Calculated properties

We ran ensemble Monte Carlo (on r2SCAN's valleys corrected by HSE06) on Zn4TeSe3 (I-42m) (bands: hse06, direction: fastest, kelvin: 300, field: 100, length: 50) and found that its peak electron drift velocity is 1.70 10⁷ cm/s, its applied field needed to bring electrons to 90% of their highest drift velocity is 19 kV/cm, its field strength at which the electron drift velocity v_d peaks is 25 kV/cm, its percentage fall in electron velocity from its maximum on doubling the field is 29 %, its electron drift velocity v_d at E = 100 kV/cm is 0.85 10⁷ cm/s and its average energy per electron in an electric field of 100 kV/cm is 1.006 eV.
We ran ensemble Monte Carlo (on r2SCAN's valleys corrected by HSE06) on BaZnO2 (P3121) and found that its peak electron drift velocity is 1.71 10⁷ cm/s, its applied field needed to bring electrons to 90% of their highest drift velocity is 360 kV/cm, its longitudinal electron mobility (∥ E, Monte Carlo) is 88 cm² V⁻¹ s⁻¹, its average energy per electron in an electric field of 300 kV/cm is 0.112 eV, its transient electron drift velocity averaged over the initial 50 nm at 300 kV/cm is 1.32 10⁷ cm/s and its electron drift velocity v_d at E = 300 kV/cm is 1.37 10⁷ cm/s.
We ran ensemble Monte Carlo (on r2SCAN's valleys corrected by HSE06) on Ag2MgGeS4 (I-42m) and found that its peak electron drift velocity is 1.50 10⁷ cm/s, its transient electron drift velocity averaged over the initial 50 nm at 100 kV/cm is 1.74 10⁷ cm/s and its electron drift velocity v_d at E = 100 kV/cm is 1.45 10⁷ cm/s.
We ran ensemble Monte Carlo (on r2SCAN's valleys corrected by HSE06) on orthorhombic AgCd2InS4 (Pmn2_1) (bands: hse06, direction: fastest, kelvin: 300, field: 100, length: 50) and found that its peak electron drift velocity is 2.00 10⁷ cm/s, its applied field needed to bring electrons to 90% of their highest drift velocity is 38 kV/cm, its field strength at which the electron drift velocity v_d peaks is 50 kV/cm, its percentage fall in electron velocity from its maximum on doubling the field is 34 %, its electron drift velocity v_d at E = 100 kV/cm is 1.32 10⁷ cm/s and its average energy per electron in an electric field of 100 kV/cm is 1.058 eV.
When monoclinic ZnGeAsP (Cc) (bands: hse06, direction: fastest, kelvin: 300, field: 100, length: 50) is calculated with ensemble Monte Carlo (on r2SCAN's valleys corrected by HSE06), the peak electron drift velocity is 0.884 10⁷ cm/s, the applied field needed to bring electrons to 90% of their highest drift velocity is 12 kV/cm, the percentage fall in electron velocity from its maximum on doubling the field is 7 %, the electron drift velocity v_d at E = 100 kV/cm is 0.71 10⁷ cm/s, the average energy per electron in an electric field of 100 kV/cm is 0.224 eV and the transient electron drift velocity averaged over the initial 50 nm at 100 kV/cm is 1.00 10⁷ cm/s.
We ran ensemble Monte Carlo (on r2SCAN's valleys corrected by HSE06) on monoclinic NaAgGa2O4 (P2_1) (bands: hse06, direction: fastest, kelvin: 300, field: 300, length: 50) (remark: still rising where the simulation ends) and found that its peak electron drift velocity is 2.24 10⁷ cm/s.
We ran ensemble Monte Carlo (on r2SCAN's valleys corrected by HSE06) on chalcopyrite copper aluminum diselenide (I-42d) and found that its peak electron drift velocity is 1.88 10⁷ cm/s, its applied field needed to bring electrons to 90% of their highest drift velocity is 20 kV/cm, its longitudinal electron mobility (∥ E, Monte Carlo) is 1400 cm² V⁻¹ s⁻¹, its field strength at which the electron drift velocity v_d peaks is 27 kV/cm, its average energy per electron in an electric field of 20 kV/cm is 0.111 eV and its transient electron drift velocity averaged over the initial 50 nm at 20 kV/cm is 1.23 10⁷ cm/s.
When tetragonal ordered Cd0.25Zn0.75S (I-42m) (bands: hse06, direction: fastest, kelvin: 300, field: 100, length: 50) is calculated with ensemble Monte Carlo (on r2SCAN's valleys corrected by HSE06), the peak electron drift velocity is 1.94 10⁷ cm/s, the applied field needed to bring electrons to 90% of their highest drift velocity is 56 kV/cm, the field strength at which the electron drift velocity v_d peaks is 71 kV/cm, the percentage fall in electron velocity from its maximum on doubling the field is 34 %, the electron drift velocity v_d at E = 100 kV/cm is 1.66 10⁷ cm/s and the average energy per electron in an electric field of 100 kV/cm is 0.881 eV.